Simulation summary

PBEsol run on InGaPSb [P3m1], +2.25% shear strain between [0001] and [1-100] finished: strain energy per atom = 0.997 meV per atom, τ = 0.530 GPa
HSE06 run on ordered Sc0.75Al0.25N [No. 166], biaxially strained by -1% in the (0001) plane finished: computed band gap = 1.2 eV
r2SCAN run on RhCo5 [No. 123] (remark: without LO-TO splitting) finished: highest Γ-point phonon frequency = 271 cm⁻¹
HSE06 run on ordered KI0.25Cl0.25Br0.5 [No. 82] finished: enthalpy of formation = -1.8 eV per atom
r2SCAN run on LaCdSi [I41md] finished: ρ = 6.126 g/cc, average distance from each atom to its closest neighbor = 2.835 Å, a = 4.423 Å, length of lattice vector c = 15.48 Å, average Cd-site bond length (3 nearest neighbors) = 2.567 Å
B1WC run on Cu2ZnSnS4 [No. 82], under uniaxial strain of -4.5% in the [001] direction, other dimensions fixed finished: computed lowest direct band-gap energy E_dir = 1.280 eV
PBEsol run on Ag3Tl2BiO6 [C2/m], +0.8% biaxial strain in the (100) plane finished: computed lowest direct band-gap energy E_dir = 1.405 eV
LDA run on Sr2TiRuO6 [No. 87], under 20 GPa finished: DOS near E_F (about ±0.2 eV) = 0.520 states/eV per atom, spin polarization near the Fermi level = -2.99 %, max. atomic spin moment m_s = 0.323 μ_B
rVV10 run on ordered Nb2CSe0.5S0.5Te [No. 8] finished: DOS near E_F (about ±0.2 eV) = 0.193 states/eV per atom
PET-MAD-S 1.6 (machine-learned potential) run on Cs2CaI2Cl2 [I4/mmm] (remark: doubtful: the cell and its end members may not have kept one structure) finished: mixing enthalpy with respect to I4/mmm Cs2CaI4 and I4/mmm Cs2CaCl4 = 77.73 meV per atom
PBEsol run on Ag4TiS4 [I-42m] finished: CBM effective mass = 0.92 m_e
PBEsol run on double perovskite Ba2CaWO6 [No. 225] finished: lowest ω_opt(Γ) (< 0 if imaginary) = -102.1 cm⁻¹, one-third of the trace of the high-frequency dielectric tensor = 4.587, n_∞ (orientational average) = 2.142, n_e − n_o = 0.000